First-principles data

r²SCAN run on Pd2MnSn (Fm-3m) finished: bulk modulus = 141 GPa
r2SCAN+U run on NiGeTeO6 (P312) finished: largest atomic moment = 1.76 μB, magnetisation = 0.00 T, lead of parallel spins over the best other order = -6 meV per magnetic atom
r²SCAN run on YPd5Ag4 (Cmmm) finished: volume = 16.8 Å³ per atom
RPBE run on TaRu7(0001) slab (P-6m2) finished: adsorption energy of H by RPBE = -0.58 eV
r²SCAN run on Sc4In2N3 (R-3m) finished: magnetic moment = 0.00 μB per atom
r²SCAN run on TiRh2Ga2 (P-3m1) finished: volume = 15.9 Å³ per atom
r²SCAN run on MoIr2 (C2/c) finished: bulk modulus = 354 GPa
r²SCAN run on Y3O2 (P63/mmc) finished: volume = 22.0 Å³ per atom
r²SCAN run on CuAl2-type Cr2B(2 1 1) slab, no spin finished: work function = 4.91 eV; vs experiment: Cr2B (phase not stated): work function 2.46 eV (thermionic emission)
r²SCAN run on Si(CN2)2 (P-4n2) finished: theoretical least direct gap = 5.11 eV
r2SCAN, against HSE06's band edges run on Cu2CdGeSe3S (Cm), Ni atom occupying a Cu lattice site (Ni_Cu) finished: defect's donor level, below the conduction-band bottom = 0.42 eV, defect's deepest level, from the nearer band edge = 0.42 eV, defect's classical barrier to capture = 0.54 eV, peak energy of the acceptor's emission = 0.49 eV
HSE run on CaCd2ZnS4 (Pc) finished: theoretical least direct gap = 2.98 eV, theoretical band gap with spin-orbit coupling = 2.96 eV